DFT results

When an O atom (bonded to 2 In and 1 Ga; 3.35 Å from the defect) at interstitial H (charge +1; as a hydroxyl; nearest metals In at 2.6 Å, In at 2.7 Å, Ga at 2.8 Å, In at 2.8 Å and Ga at 2.9 Å) in amorphous oxide of In and Ga in the atomic ratio 1:1 is calculated with HSE06 on r²SCAN geometries (remark: such values missed their lab check; a learned potential made the glass), the nuclear quadrupole coupling constant C_Q of ¹⁷O is 5.21 MHz. When a Ga atom (neighbours O at 1.78, 1.84 and 1.88 Å; nearest metal Ga at 2.61 Å; 2.3 Å from the defect) at an O vacancy holding one H (charge 0; as H on metal; the missing O was bonded to 3 Ga; nearest metals Ga at 1.8 Å, Ga at 1.9 Å, Ga at 2.3 Å, Zn at 3.1 Å and Zn at 3.2 Å) in amorphous oxide of Ga and Zn in the atomic ratio 1:1 is calculated with DFT (r2SCAN) (remark: not checked against measurements; a learned potential made the glass; this method's Ga and In couplings were 30 to 70% too small in two measured radicals; the isotropic part lacks core polarization; this form is never the stable one in HSE06), the a_iso for ⁶⁹Ga is 668 MHz, the smallest-magnitude principal value of the ⁶⁹Ga hyperfine tensor is 613 MHz, the intermediate-magnitude principal value of the ⁶⁹Ga hyperfine tensor is 621 MHz and the largest-magnitude principal component of the gallium-69 hyperfine interaction is 770 MHz. When gaseous B(SMe)3 (name: tris(methanethiolato)borane) is calculated with B2GP-PLYP-D3(BJ)//ωB97X-D3(BJ) (remark: not checked against measurements), the IE_v is 8.69 eV and the adiabatic ionisation energy is 8.60 eV. When indium- and yttrium-codoped wurtzite AlN, with 4.17% and 4.17% of cation sites occupied, respectively (stress-free, one quasi-random Al44In2Y2N48 cell, single domain) is calculated with r²SCAN+rVV10, the piezoelectric tensor component e33 at fixed internal coordinates is -0.47 C/m2, the e33 − e33^(0), with e33^(0) the clamped-ion term is 2.03 C/m2 and the C33 (clamped-ion) is 449 GPa. We ran r²SCAN+rVV10 on an isolated slab with 4 metal-atom layers built from bulk ferroelectric Pca21 HfO2 in the (010) orientation (polar axis c, with 2 H2O taken up on each face per 26 Å² cell) (remark: not checked against measurements) and found that its mean metal–ligand bond distance ⟨d⟩ in metal layer 1 numbered from the surface and averaged over the two faces is 2.119 Å and its mean metal–ligand bond distance ⟨d⟩ in metal layer 2 numbered from the surface and averaged over the two faces is 2.133 Å. When the gas-phase reaction Sn(iPr-amd)2 → Sn(iPr-amd) + iPr-amd (iPr-amd: N,N'-diisopropylacetamidinato) is calculated with a collision-limit estimate on ωB97M-V//PBE0-D3(BJ) (remark: not checked against measurements), the log10 of an upper bound on the high-pressure rate constant in s⁻¹ at 200 °C is -11.4, the log10 of an upper bound on the high-pressure rate constant in s⁻¹ at 300 °C is -5.5 and the log10 of an upper bound on the high-pressure rate constant in s⁻¹ at 400 °C is -1.3. When a single In atom on free-standing 1L 1H-MoS2 with one S vacancy in the upper face at ε = +4% (biaxial tension) is calculated with RPBE on r²SCAN+rVV10 geometries (remark: the same calculation in r2SCAN+rVV10 missed its lab check), the adsorption energy at the most stable site, relative to the isolated atom (positive = bound) is 1.78 eV and the transition-state energy for penetration relative to the free atom is 2.77 eV. When an In atom (with a share of the trapped electrons; neighbours O at 2.10, 2.13 and 2.27 Å; nearest metal In at 2.98 Å; 2.0 Å from the defect) at an O vacancy holding one H (charge -1; as H on metal; the missing O was bonded to 4 In; nearest metals In at 1.9 Å, In at 2.0 Å, In at 2.3 Å, In at 2.3 Å and Ga at 3.5 Å) in a-In–Ga–Zn–O with cation ratio In:Ga:Zn = 3:1:2 is calculated with HSE06 ΔSCF on r²SCAN geometries (remark: not checked against measurements; a learned potential made the glass; metals trap two of the electrons, and in HSE06 such forms are almost never as stable as charge +1; without the cell's charged background, about 0.2 eV higher per unit of positive charge), the In 3d BE shift vs. mean In BE of the defect-free film is -0.20 eV. We ran RPBE on r²SCAN+rVV10 geometries on one Ir atom on free-standing monolayer 1H-WS2 with one S vacancy in the upper face (remark: the same calculation in r2SCAN+rVV10 missed its lab check) and found that its adsorption energy at the most stable site, relative to the isolated atom (positive = bound) is 4.47 eV, its transition-state energy for penetration relative to the free atom is 0.52 eV, its energy relative to an adatom on the pristine sheet at its deepest site is -2.41 eV and its relative energy of the pass-through transition state (zero: adatom on pristine sheet) is 2.58 eV. We ran r²SCAN on r²SCAN+rVV10 geometries on an Al atom (bonded to 3 C, and to O of the surface) of intact adsorbed AlEt3 on bare a-InGaZnO4 surface (coverage 0.86 per nm²) (remark: one small patch, and a learned potential made the glass; at best metastable, as a reacted form is lower) and found that its Bader effective charge of aluminum in the ground state is 2.31 e, its Bader charge on Al in the core-hole state, including the charge of the hole is 2.36 e and its gain in QTAIM electron population of the adsorbate due to the core hole (exaggerates the charge transfer) is 0.24. We ran HSE06 + Boltzmann transport with a constant mean free path on SnMo6Se8 Chevrel phase (r2SCAN structure) (remark: not checked against measurements) and found that its transverse ordinary magnetoresistance Δρ/ρ_0 (three-axis mean, B × mean free path = 100 T·nm) is 2.8 %, its transverse ordinary magnetoresistance Δρ/ρ_0 (three-axis mean, B × mean free path = 1000 T·nm) is 83 %, its longitudinal orbital MR (three-axis average, field × mean free path = 100 T nm) is 1.1 % and its longitudinal orbital MR (three-axis average, field × mean free path = 1000 T nm) is 19 %. When an O atom (bonded to 2 In and 1 Zn at 1.97 to 2.10 Å) in a-In–Ga–Zn–O with cation ratio In:Ga:Zn = 2:1:3 (defect-free, quenched sample 2) is calculated with r²SCAN with semicore states (remark: such values missed their lab check; a learned potential made the glass), the nuclear quadrupole coupling constant C_Q of ¹⁷O is -4.40 MHz. When B-substituted wurtzite GaN (20.8% cation-site substitution) (stress-free, one quasi-random Ga38B10N48 cell, lowest unconstrained path found for polarization reversal in 48 formula units) is calculated with r²SCAN+rVV10, the transition-state volume per cation is 20.58 Å³, the transition-state c/a ratio is 1.669 and the theoretical band-gap energy (at the transition state) is 2.71 eV. When the N-Al pair (N_O–Al_Si) in quartz (SiO2) [P3_221] (charge +1, spin 1/2, about C1 symmetry, nucleus: Al with 3 O at 1.66 to 1.95 Å and 1 N at 1.92 Å, part of the defect, 1.92 Å from the atom with the most spin) is calculated with hybrid DFT (HSE06) (remark: the isotropic part lacks core polarization), the principal ²⁷Al hyperfine coupling of smallest magnitude is -23.9 MHz, the intermediate-magnitude principal value of the ²⁷Al hyperfine tensor is -27.1 MHz and the largest-magnitude principal value of the ²⁷Al hyperfine tensor is -28.8 MHz. When a Na dopant on a Ta site in B-Ta2O5 is calculated with G0W0@r²SCAN + r²SCAN relaxation energies (remark: the host's gap is unsure; the carriers probably lie mostly on the host's atoms; a doubtful quasiparticle; not converged with the cell's size; not checked against measurements), the E(−/0) - E_VBM is 2.02 eV. We ran HSE06 on r²SCAN+rVV10 geometries on a freestanding (100) film of orthorhombic TiO2 (brookite, space group Pbca) with a thickness of 6 cation layers (indexed on a 9.2 × 5.4 × 5.1 Å cell, with 1 × (O replaced by 2 F) on each face per 28 Å² cell) (remark: not checked against measurements; the k-mesh can miss a band edge) and found that its E_vac − E_CBM(bulk) averaged over both faces is 5.66 eV. When the reaction H(g) → H(surface) on initially bare Mo(110), after adsorbing 21.5 H per nm² (0.84 nm² cell) is calculated with r²SCAN+rVV10 (remark: this method missed its lab check), the mean energy of reaction for building up this coverage from zero is -2.88 eV. When planar-constrained hexagonal h-Al0.67Sc0.33N doped with Ti on 12.5% of cation sites and charge-balanced by 4.17% cation vacancies (stress-free, one quasi-random Al24Sc16Ti6N48 cell) is calculated with HSE06 on r²SCAN+rVV10 geometries (remark: not checked against measurements), the valence-band maximum relative to that of the wurtzite phase, aligned at the anions is 0.55 eV and the CBO with respect to the wurtzite phase (anion-aligned, positive if higher than in wurtzite) is -0.46 eV. When a Ge vacancy near the interface of SiO2 on relaxed Si0.75Ge0.25(001) (7.9 Å into the Si0.75Ge0.25 from interface 1, at a site bonded to 1 Ge + 3 Si) is calculated with HISS (remark: one site in one model; shallow levels aren't counted), the stable defect charge at E_F − E_V = 0, with E_V that of Si0.75Ge0.25 is 1 e and the stable charge state at the CBM of Si0.75Ge0.25 is -2 e. We ran HISS on the Cl-for-O substitution in amorphous In-Ga oxide with 3 In to every 1 Ga (Fermi level at the conduction band minimum, against ½Cl2 and ½O2) (remark: a learned potential made the glass; not checked against measurements; some sites trap no further electrons) and found that its σ of the defect formation energy E^f over all sampled sites for q = +1 is 0.41 eV. We ran r²SCAN+rVV10 on SiH3(NiPr2) on unpassivated, bare Ta(110) (coverage 0.81 per nm², intact) (remark: at best metastable, as a reacted form is lower in r2SCAN+rVV10) and found that its substrate deformation energy E_def,sub is 0.34 eV, its adsorbate deformation energy is 2.57 eV, its interaction energy between the deformed adsorbate and the deformed surface is -5.87 eV and its change in nonlocal dispersion energy on adsorption is -0.80 eV. When gaseous IrOF3 (name: trifluorooxoiridium) is calculated with ωB97X-D3(BJ), the max. bond angle F-Ir-O is 148 °. We ran B2GP-PLYP-D3(BJ)//ωB97X-D3(BJ) on gaseous GaMe2(SiCl3) (name: dimethyl(trichlorosilyl)gallium) (remark: not checked against measurements) and found that its IE_v is 9.30 eV, its adiabatic ionisation energy is 8.42 eV, its EA (vertical) is 0.43 eV, its AEA is 1.02 eV and its VDE (anion) is 1.85 eV. We ran RPBE//r²SCAN+rVV10 on butanal adsorbed on TiN(111), with a full layer of O in the places of the next N, and H on one O in three (0.93 nm² cell) (remark: not checked against measurements) and found that its E_ads of the molecule (negative = bound) is 0.11 eV.